{"formula": "bridgmanite (magnesium metasilicate)", "sg": "Pnma", "case": "(001) slab, 4.8 Å film", "xc": "PBEsol", "remark": "doubtful: it includes the strain energy of another functional's geometry", "surface energy per unit area [J/m²]": 1.52}
{"formula": "cubic strontium dichloride", "case": "(111) slab, 16.0 Å film", "xc": "PBE+D4", "surface energy per unit area [J/m²]": 0.27}
{"formula": "SnSiO4", "sg": "Cmmm", "case": "(010) slab, 13.0 Å film", "xc": "PET-MAD-S 1.6 (machine-learned potential)", "surface energy per unit area [J/m²]": 1.35}
{"formula": "anhydrite II (anhydrous calcium sulfate)", "case": "(100) slab, 7.0 Å film", "xc": "LDA", "surface energy per unit area [J/m²]": 0.41}
{"formula": "CdHg4Te5", "sg": "I-4m2", "case": "(100) surface, 7.1 Å film", "xc": "SevenNet-l3i5 (machine-learned potential)", "surface energy per unit area [J/m²]": 0.12}
{"formula": "nickel monophosphide", "sg": "Pbca", "case": "(010) slab, 10.3 Å film", "xc": "MACE-MPA-0 (machine-learned potential)", "surface energy per unit area [J/m²]": 0.93}
{"formula": "PdYGe", "sg": "F-43m", "case": "(110) slab, 9.1 Å film", "xc": "PBE", "surface energy per unit area [J/m²]": 0.98}
{"formula": "rock-salt niobium(IV) carbide", "sg": "Fm-3m", "case": "(001) slab, 4.5 Å film", "measured": "NbC (Fm-3m): mean surface energy = 2.35 J/m²", "xc": "r2SCAN", "remark": "doubtful: it includes the strain energy of another functional's geometry", "surface energy per unit area [J/m²]": 1.55}
{"formula": "B4N2PAs", "sg": "P3m1", "case": "(11-20) slab, 5.9 Å film", "xc": "SevenNet-0 (machine-learned potential)", "remark": "doubtful: the cells may differ in a second way, such as a distortion that only some of them made, so their differences needn't come from the stated change", "surface energy per unit area [J/m²]": -0.90}
{"formula": "Al2W", "sg": "Cmmm", "case": "(100) slab, 3.7 Å film", "xc": "optB88-vdW", "remark": "doubtful: it includes the strain energy of another functional's geometry", "surface energy per unit area [J/m²]": 1.81}
{"formula": "TaTiC2", "sg": "R-3m", "case": "(11-20) slab, 6.2 Å film", "xc": "r2SCAN", "remark": "doubtful: it includes the strain energy of another functional's geometry", "surface energy per unit area [J/m²]": 3.74}
{"formula": "Mo2W5", "sg": "C2/m", "case": "(110) slab, 8.6 Å film", "xc": "vdW-DF-C09", "remark": "doubtful: it includes the strain energy of another functional's geometry", "surface energy per unit area [J/m²]": 4.08}
{"formula": "SnCdSb2", "sg": "R3m", "case": "(11-20) slab, 9.3 Å film", "xc": "PBEsol", "surface energy per unit area [J/m²]": 0.40}
{"formula": "α-quartz silicon(IV) oxide", "case": "(0001) slab, 5.5 Å film", "measured": "SiO2 (quartz, P3121): mean surface energy = 0.78 J/m² (powder)", "xc": "RPBE", "remark": "doubtful: it includes the strain energy of another functional's geometry", "surface energy per unit area [J/m²]": 2.15}
{"formula": "MoGeSi", "sg": "I4mm", "case": "(110) slab, 11.5 Å film", "xc": "PBE", "remark": "doubtful: it includes the strain energy of another functional's geometry", "surface energy per unit area [J/m²]": 1.91}
{"formula": "RhIr3", "sg": "C2/m", "case": "(010) slab, 6.8 Å film", "xc": "PET-OMAD-S (machine-learned potential)", "surface energy per unit area [J/m²]": 3.05}